* LaPt₂Si₂ in P4/nmm, no. 129, (101) face: r²SCAN+rVV10 surface energy γ 1.66 J m⁻²
* Th₂NiP₂ in P6₃/mmc, no. 194, (101̄2) face, spin polarization neglected: r2SCAN surface energy γ 1.48 J m⁻²
* CaMgSi in Pnma, no. 62, (100) face: r²SCAN+rVV10 surface energy γ 1.02 J m⁻²
* Mn₃Fe₉Rh in P1, no. 1, (1̄21) face: r2SCAN surface energy γ 2.15 J m⁻²
* LiMn₃O₆ in Cm, no. 8, (001) face: r2SCAN (remark: may be polar) surface energy γ 1.01 J m⁻²
* B2 NiBe, (310) face, spin polarization neglected: r2SCAN surface energy γ 2.78 J m⁻²
* Hf₃SiN₂ in P6₃/mmc, no. 194, (202̄1) face: r2SCAN surface energy γ 1.83 J m⁻²
* BaAgScTe₃ in Cmcm, no. 63, (010) face: r2SCAN surface energy γ 0.49 J m⁻²